Calculated properties

CoGePt3Si3 [Pm, No. 6] by SevenNet-0 (machine-learned potential) (remark: without LO-TO splitting) => maximum zone-center phonon frequency (no LO-TO splitting) 355 cm⁻¹
cubic PbZrO3 [Pm-3m] by PBEsol => Hill-averaged Poisson ratio 0.291, v_L (polycrystal) 5.880 km s⁻¹, polycrystalline shear wave velocity 3.189 km s⁻¹, θ_D^el 437.3 K
Fe4N [P-43m] by PBEsol => density of electronic states g(E) within roughly 0.2 eV on either side of the Fermi level 1.196 states/eV per atom, spin polarisation of the electronic states near the Fermi level -59.82 %, largest on-site spin moment 1.773 μ_B; vs observed: Fe4N (Pm-3m): ordered moment 3 μB (for Fe, corner site)
ordered Sn0.1Si0.9 [R3m, No. 160], shear strain of +0.75% between the [11-20] and [0001] directions by PBE => strain-induced change in total energy 0.176 meV/atom, tangential stress 0.329 GPa
Sn3SSe5 [R3] by PBE+D3(BJ) => electron effective mass 0.28 m_0
MoSi4Ti2W [Pm, No. 6], +1% equibiaxial strain in (001) by PBE => longest Mo bond length in the first coordination shell 2.628 Å, ε_zz (z normal to the (001) plane) -0.904 %
BiPdPtSb [P3m1, No. 156], shear strain of +5.4% between the [11-20] and [0001] directions by PW91 => density of electronic states g(E) within roughly 0.2 eV on either side of the Fermi level 0.551 states/eV per atom, average electron speed at the Fermi level 6.952 10⁵ m/s
AlIn2N4Sc [P-42m, No. 111] by r²SCAN (remark: without LO-TO splitting) => maximum zone-center phonon frequency (no LO-TO splitting) 657 cm⁻¹
manganese aluminum [P4/mmm, No. 123] by LDA => density of electronic states g(E) within roughly 0.2 eV on either side of the Fermi level 0.604 states/eV per atom, average electron speed at the Fermi level 4.394 10⁵ m/s, spin polarisation of the electronic states near the Fermi level -38.82 %, largest on-site spin moment 2.152 μ_B; vs observed: MnAl (τ, P4/mmm): ordered moment 1.94 μB (for Mn)
As2Cl2Na3P [Fmm2, No. 42], keeping the Na3PAs2Br2 lattice by HSE06 => calculated direct gap E_g,dir 1.465 eV
CoFe4NiPt2 [Cm, No. 8], -2.25% equibiaxial strain in (001) by PBEsol => atomic volume 11.9 Å³/atom
P4TlY3Zn [P-43m, No. 215], +1.6% biaxial (001) strain at constant perpendicular cell length by PBEsol => calculated direct gap E_g,dir 1.721 eV